First-principles data

α-cristobalite SiO2(101) with 4.9 single silanols per nm², reaction O-SiPh(OMe)2* + H2O + H2O → O-SiPh(OH)(OMe)* + MeOH + H2O (co-reactant's ligand exchange; following O-H* + SiPh(OMe)3 → O-SiPh(OMe)2* + MeOH; the grafted Si is bonded to one O of the surface), 1.63 nm² cell by ωB97M-V//r2SCAN+rVV10 (remark: r2SCAN+rVV10 missed its lab check on barriers; a higher saddle may lie on the way) => ΔE‡ (largest minimum-to-saddle-point energy rise) 1.25 eV, transition-state energy relative to the separated reactants -0.01 eV, reverse barrier (largest rise from a minimum to a saddle) 1.01 eV